When wurtzite ZnO in P63mc (-1.6% biaxial strain in the (0001) plane) is calculated with PBEsol, the calculated smallest direct gap is 0.679 eV. Measurements on unstrained ZnO (wurtzite, P63mc) find a band gap of 3.2 eV.

We ran HSE06 on wurtzite copper(I) iodide and found that its calculated smallest direct gap is 2.707 eV. As measured, CuI (γ, F-43m) has a band gap of 3.1 eV (direct).

We ran PBE on Zn₁₂MoW in R3̄m (under biaxial strain of -4.5% in the (0001) plane) and found that its highest spin moment of any atom is 0.000 Bohr magnetons, its elastic strain energy is 56.18 meV/atom and its avg. in-plane stress (+ = tension) is -13.00 GPa.

When Ti₃SiO₈ in R3̄ is calculated with LDA, the ΔE_f is -3.10 eV atom⁻¹.